First-principles data

When tetragonal CrNi12Si3 [P4/mmm] is calculated with DFT (r2SCAN), the Cr 3d electron count per atom (filled states) is 5.1, the Cr 3d-band center vs. E_F (occupied states) is -2.57 eV, the Ni 3d electron count per atom (filled states) is 8.9, the Ni 3d-band center vs. E_F (occupied states) is -2.19 eV, the Si 3p electron count per atom (filled states) is 3.0 and the Si 3p-band center vs. E_F (occupied states) is -5.14 eV. When monoclinic C8H22I6N2Pb [P21/c] is calculated with r2SCAN+rVV10 shifted to the HSE06 gap, the refractive index extrapolated to infinite wavelength is 1.97, the electronic dielectric constant is 3.89, the index of refraction n for 589 nm light is 2.08, the birefringence Δn at long wavelengths is 0.112, the optical birefringence at 589 nm is 0.117 and the Abbe number (ν_d) is 10.